Simulation summary

EAM (force field) gives monoclinic Ag2 Au3 (C2/m) (at p = 8 GPa) a lowest optical phonon at the zone centre (negative if imaginary) of 71.83 cm⁻¹.